Calculated properties

r2SCAN run on R-phase nitinol (P-3) finished: bulk modulus B_0 = 166 GPa [experiment: TiNi (B2, Pm-3m): bulk modulus = 140 GPa]
r2SCAN run on Cr4Re(321) slab (I4/m) finished: electron work function = 3.91 eV
r2SCAN run on MgTaPt6 (Fm-3m) finished: cell volume per atom = 15.3 Å³ per atom
r2SCAN run on TaMnSi(131) slab (P-62m) (remark: on the MnSi side of (131), nearest to Ta) finished: DFT-r2SCAN reaction barrier for H2 dissociation from the adsorbed molecular precursor = 0.01 eV, r2SCAN transition-state energy for H2 dissociation = -0.68 eV
RPA, on RPBE's structures run on Hf2NiAl3(02-21) slab (R-3m) finished: E_ads^RPA(CO) = -1.56 eV
G0W0@r²SCAN, with spin-orbit coupling where it matters, at 300 K run on β-silver gallium oxide, start: r²SCAN, carriers: electrons finished: m*_DOS (electrons, G0W0) = 0.25 m_0
r2SCAN run on Cd3Re(H2PO3)8·4H2O (P1) (remark: the magnetic order is undecided) finished: magnetization M = 0.02 μB per atom
r2SCAN run on CaHf7O15 (P1) finished: theoretical energy band gap = 4.72 eV
r²SCANh run on BaSr15Ge16O48 (Fm-3m) finished: theoretical energy band gap = 1.91 eV
r²SCAN+rVV10 run on hexagonal close-packed thulium, spin-paired calculation finished: heat of formation = 0.00 eV atom⁻¹
r²SCAN+rVV10 run on Al5As3S3 (Cm) finished: cell volume per atom = 22.2 Å³ per atom
r2SCAN run on TbRhH3(010) slab (Cmcm) (remark: on (010), next to Rh and Tb) finished: DFT-r2SCAN reaction barrier for H2 dissociation from the adsorbed molecular precursor = 0.87 eV, ΔE‡_diss from H2(g) (r²SCAN) = 0.717 eV, final-state energy for H2 dissociation onto adjacent sites (r2SCAN) = 0.42 eV, r2SCAN transition-state energy for H2 dissociation = 0.72 eV
HSE06, as a correction to r²SCAN+rVV10 run on ZrGeO4 (I41/a), (001) surface finished: IP (HSE06, most stable facet) = 8.76 eV, electron affinity (EA) from the HSE06 hybrid functional = 2.97 eV
r²SCAN+rVV10 run on CuHg2AlS4(105) slab (I-4) finished: specific surface energy = 0.60 J m⁻²
RPBE run on GdNiZn(11-21) slab (P-62m) finished: DFT (RPBE) adsorption energy for H* = -0.55 eV
r2SCAN run on φ-AgIn2(211) slab finished: electron work function = 3.97 eV